MgNb2O4 (space group Pbcn), neutral Nb vacancy by GGA-PBEsol -> change in net magnetic moment per vacancy 1.21 μB
CoAsS (space group P213), neutral sulfur vacancy (VS) by r²SCAN -> change in net magnetic moment per vacancy 0.00 μB
potassium neodymium copper sulfide KNd2CuS4 (space group Cmcm), neutral sulfur vacancy (VS) by r²SCAN (remark: 4f moments left out) -> change in net magnetic moment per vacancy 0.00 μB
Al7Sb5Te3 (space group R3m), neutral Al vacancy by r2SCAN+rVV10 -> change in net magnetic moment per vacancy 0.00 μB
scandium zirconium nitride ScZrN2 (space group R-3m), neutral nitrogen vacancy (VN) by r²SCAN -> change in net magnetic moment per vacancy 0.00 μB
intermetallic K2AgBi (space group Cmcm), neutral silver vacancy (VAg) by r2SCAN+rVV10 -> change in net magnetic moment per vacancy 1 μB
BaSr3Fe2Ti2O12 (space group P4/mmm), neutral oxygen vacancy (VO) by r2SCAN+U -> change in net magnetic moment per vacancy 1.81 μB
lithium barium bismuth selenide LiBa2BiSe (space group P63/mmc), neutral selenium vacancy (VSe) by r²SCAN -> change in net magnetic moment per vacancy 0.00 μB